MgAgCl3 (space group R-3), +3% biaxial strain in the (0001) plane / DFT-PBEsol / frequency of the lowest Γ-point optical mode (negative values denote imaginary frequencies): 24.14 cm-1 / orientationally averaged electronic relative permittivity εr,∞: 3.511 / long-wavelength index of refraction (isotropic average): 1.874 / Δn (ne − no): -0.103
Ti2GaC (space group R3m) / DFT-PBEsol / frequency of the lowest Γ-point optical mode (negative values denote imaginary frequencies): 116.8 cm-1
Ca2GeSe4 (space group Ama2) / DFT-PBEsol / frequency of the lowest Γ-point optical mode (negative values denote imaginary frequencies): 25.38 cm-1 / orientationally averaged electronic relative permittivity εr,∞: 7.175 / long-wavelength index of refraction (isotropic average): 2.679
BiCuO4 (space group Cmmm), +0.5% biaxial strain in the (001) plane / DFT-HSE06 / frequency of the lowest Γ-point optical mode (negative values denote imaginary frequencies): -438.0 cm-1
W2MoAl (space group P42/mmc) / DFT-PBEsol / frequency of the lowest Γ-point optical mode (negative values denote imaginary frequencies): 125.7 cm-1 / ρph(300 K) in the ab plane: 22.39 μΩ·cm / 300 K lattice-scattering resistivity along c: 17.61 μΩ·cm / electron-phonon mass enhancement parameter λ: 0.357 / electronic mean free path at T = 300 K: 6.825 nm
Rb2TlTaSe4 (space group I-42m) / DFT-PBEsol / frequency of the lowest Γ-point optical mode (negative values denote imaginary frequencies): 37.05 cm-1 / orientationally averaged electronic relative permittivity εr,∞: 5.287 / long-wavelength index of refraction (isotropic average): 2.299 / Δn (ne − no): 0.444
Pb4Cd2S3Se3 (space group C2/m), +1.5% uniaxial strain along [010] / DFT-HSE06 / frequency of the lowest Γ-point optical mode (negative values denote imaginary frequencies): -48.01 cm-1
ordered GaAs0.2Sb0.8 (space group R3m) / PET-OMAD-S (machine-learned potential) (remark: metallic, and in good metals electrons carry most of the heat; the lattice part leaves out scattering by electrons, so may be too high) / frequency of the lowest Γ-point optical mode (negative values denote imaginary frequencies): 31.67 cm-1 / average lattice thermal conductivity at 300 K: 16.29 W/m-K / κ_lat ⊥ c at 300 K: 17.17 W/m-K / average lattice thermal conductivity of the isotopically pure crystal at 300 K: 16.56 W/m-K
MgCd2Hg2Se5 (space group I-4m2), -3.6% uniaxial strain along [110] / DFT-PBEsol / frequency of the lowest Γ-point optical mode (negative values denote imaginary frequencies): 18.33 cm-1
MnIrCoSi (space group F-43m), at 12 GPa / DFT-PBEsol / frequency of the lowest Γ-point optical mode (negative values denote imaginary frequencies): 219.5 cm-1
Cu2ZnSnSeTe3 (space group Cm), +3% biaxial strain in the (001) plane / DFT-PBEsol / frequency of the lowest Γ-point optical mode (negative values denote imaginary frequencies): 50.54 cm-1
SrRhO6I (space group P312) / MACE-MPA-0+D3(BJ) (machine-learned potential) / frequency of the lowest Γ-point optical mode (negative values denote imaginary frequencies): 118.8 cm-1
TiV2 (space group Fd-3m) / DFT-r2SCAN / frequency of the lowest Γ-point optical mode (negative values denote imaginary frequencies): -166.8 cm-1
CaLa2Al2 (space group Cmmm) / PET-MAD-S 1.6 (machine-learned potential) / frequency of the lowest Γ-point optical mode (negative values denote imaginary frequencies): 80.64 cm-1
ordered PbS0.8Se0.2 (space group R3m) / DFT-r2SCAN / frequency of the lowest Γ-point optical mode (negative values denote imaginary frequencies): 31.67 cm-1
InGa3P2Sb2 (space group P-4m2) / DFT-PBEsol / frequency of the lowest Γ-point optical mode (negative values denote imaginary frequencies): 47.13 cm-1
L12 CrPd3, +6.75% shear strain between [110] and [001] / DFT-HSE06 (remark: not the ground state) / frequency of the lowest Γ-point optical mode (negative values denote imaginary frequencies): 121.0 cm-1
Li4AgAu3Se4 (space group C2/m), on the lattice of Li4AgAu3S4 / SevenNet-l3i5 (machine-learned potential) / frequency of the lowest Γ-point optical mode (negative values denote imaginary frequencies): -43.67 cm-1
NbZn2Ga (space group P4/mmm), -2.25% uniaxial strain along [100], other dimensions held / DFT-r2SCAN / frequency of the lowest Γ-point optical mode (negative values denote imaginary frequencies): 151.2 cm-1
BaSrPdAg (space group Amm2), +1% biaxial strain in the (001) plane / DFT-r2SCAN / frequency of the lowest Γ-point optical mode (negative values denote imaginary frequencies): 60.57 cm-1
ZrSn2GeO8 (space group I-4) / SG4 / frequency of the lowest Γ-point optical mode (negative values denote imaginary frequencies): 53.61 cm-1
Ca3As2 (space group P-3m1) / DFT-PBEsol / frequency of the lowest Γ-point optical mode (negative values denote imaginary frequencies): 105.5 cm-1
diindium trisulfide (space group C2/m) / DFT-r2SCAN / frequency of the lowest Γ-point optical mode (negative values denote imaginary frequencies): 43.40 cm-1 / orientationally averaged electronic relative permittivity εr,∞: 7.096 / long-wavelength index of refraction (isotropic average): 2.664; vs observed: In2S3 (β, I41/amd): electronic permittivity = 6.5 (300 K, n-type); In2S3 (γ, P-3m1): refractive index = 2.84 (300 K, Sb-doped)
Ti3InB4 (space group Pmmm) / DFT-PBEsol / frequency of the lowest Γ-point optical mode (negative values denote imaginary frequencies): 137.1 cm-1 / electron-phonon mass enhancement parameter λ: 0.289 / electronic mean free path at T = 300 K: 7.270 nm
BaPt2Al2 (space group I4/mmm) / DFT-PBEsol / frequency of the lowest Γ-point optical mode (negative values denote imaginary frequencies): 92.92 cm-1 / ρph(300 K) in the ab plane: 13.12 μΩ·cm / 300 K lattice-scattering resistivity along c: 28.93 μΩ·cm / electron-phonon mass enhancement parameter λ: 0.387 / electronic mean free path at T = 300 K: 8.275 nm
CaSiO3 (space group P212121) / DFT-r2SCAN / frequency of the lowest Γ-point optical mode (negative values denote imaginary frequencies): 67.69 cm-1 / orientationally averaged electronic relative permittivity εr,∞: 2.700 / long-wavelength index of refraction (isotropic average): 1.643; vs observed: CaSiO3 (amorphous): refractive index = 1.628 (at 589 nm)
HfSnSe2Te2 (space group P-3m1), -2.4% uniaxial strain along [0001] / rVV10 / frequency of the lowest Γ-point optical mode (negative values denote imaginary frequencies): 25.17 cm-1
MoTi3C4 (space group I4/mmm) / DFT-PBEsol / frequency of the lowest Γ-point optical mode (negative values denote imaginary frequencies): 233.1 cm-1 / ρph(300 K) in the ab plane: 26.48 μΩ·cm / 300 K lattice-scattering resistivity along c: 39.30 μΩ·cm / electron-phonon mass enhancement parameter λ: 0.588 / electronic mean free path at T = 300 K: 5.222 nm
LaRu2RhB2 (space group Cmmm) / PET-OMat-S (machine-learned potential) / frequency of the lowest Γ-point optical mode (negative values denote imaginary frequencies): 90.12 cm-1
Mg3GeO (space group Pm-3m) / SevenNet-0 (machine-learned potential) / frequency of the lowest Γ-point optical mode (negative values denote imaginary frequencies): 123.7 cm-1
MgFeF6 (space group R-3) / DFT-r2SCAN / frequency of the lowest Γ-point optical mode (negative values denote imaginary frequencies): -702.0 cm-1
ZrSn2S2Se4 (space group P3m1), +1.2% uniaxial strain along [0001] / HSE06+D3(BJ) / frequency of the lowest Γ-point optical mode (negative values denote imaginary frequencies): 23.53 cm-1